Within r²SCAN on HSE06 geometries, substitutional Au on the Ga site (Au$_{\mathrm{Ga}}$) in wurtzite gallium mononitride [P6$_{3}$mc, hexagonal] (charge 0, spin 1, about Cs symmetry, nucleus: Ga with 4 N at 1.93 to 1.95 Å, 3.32 Å from the atom with the most spin, mean of 2 alike) (remark: the ground state is unsure; the isotropic part lacks core polarization; in a test radical the isotropic part was over 25% off the all-electron value) is found to have an isotropic ⁶⁹Ga hyperfine coupling a of -31.3 MHz and an axial ⁶⁹Ga hyperfine coupling b (A∥ = a + 2b) of -0.55 MHz.